Simulation summary

crystal; symmetry; method; net magnetic moment μ [Bohr magnetons per atom]
TiNiAl; Amm2, #38; SCAN; 0.29
Li3CuF6; P2_1/c, #14; PBE; 0.20